First-principles data

r2SCAN+rVV10 run on monoclinic Mn2GeBr6 (space group C2/m, #12) finished: lattice constant a = 16.83 Å, lattice constant b = 3.882 Å, lattice constant c = 7.761 Å, density = 4.436 g/cm³, mean distance to the nearest neighbour = 2.697 Å, β of the conventional cell = 102.2 °
DFT (r2SCAN) run on triclinic Hf5Ti2C7 (space group P-1, #2), Zr at the Hf position (Zr_{Hf}) (site 3 of 3), 1/10 substitution finished: substitution energy = 0.2 eV
PET-OMAD-S (machine-learned potential) run on ScZr7 (space group Immm) finished: volume = 22 Å³ per atom
rev-vdW-DF2 run on orthorhombic Pd5Sn (space group Cmmm, #65), neutral Sn on the Pd site (Sn_{Pd}) (site 1 of 3), calculated in a cell of 36 atoms finished: density of states within about 0.4 eV of the Fermi level = 0.634 states/eV per atom
optB88-vdW run on monoclinic PdTeI2 (space group P21/m, #11) (remark: doubtful: this method may have relaxed the cell to another structure than the given one) finished: density of states within about 0.2 eV of the Fermi level = 0.108 states/eV per atom
DFT (r2SCAN) run on tetragonal Sc2ZrZn (space group P4/mmm, #123) finished: formation energy = -0.2 eV per atom
hybrid DFT (HSE06) run on tetragonal Fe4PtPd2Ni3 (110) (space group P4mm, #99), film 7.4 angstroms in thickness (remark: doubtful) finished: work function = 4.4 eV
DFT-PBEsol run on AuNiBi2 (space group P-3m1), (10-10) surface, 7.5 Å film finished: surface energy = 0.6 J/m²
DFT (r2SCAN) run on Cu2CdSiS2Te2 (space group Fmm2) finished: mean electron effective mass = 0.19 electron masses
DFT-PBEsol run on orthorhombic AgBiSnS4 (space group Imma, #74), Sb at the Sn position (Sb_{Sn}), 1/4 substitution finished: substitution energy = 0.8 eV
DFT (LDA) run on tetragonal Li2TlAsS4 (100) (space group I-42m, #121), film 16.5 angstroms in thickness finished: ionization potential = 6.1 eV
HISS run on tetragonal Hf2Nb2In (space group I4/mmm, #139), Al at the In position (Al_{In}), 1/5 substitution finished: density of states within about 0.4 eV of the Fermi level = 0.694 states/eV per atom
DFT (LDA) run on trigonal Ni6AuAg3In2 (space group P3m1, #156), neutral native Au interstitial (Au_{i}), 36-atom supercell, elemental reference states (remark: doubtful: it includes the strain energy of another functional's geometry) finished: formation energy = -1.2 eV
DFT (r2SCAN) run on orthorhombic BaIn2Ga (010) (space group Amm2, #38), film 5.0 angstroms in thickness finished: calculated band gap = 0.0 eV
DFT (r2SCAN) run on tetragonal Y5InSe4 (space group I4/m, #87) finished: lattice constant a = 9.287 Å, lattice constant c = 5.859 Å
DFT-PBEsol run on hexagonal NiSn3 (0001) (space group P63/m, #176), film 4.0 angstroms in thickness finished: work function = 4.3 eV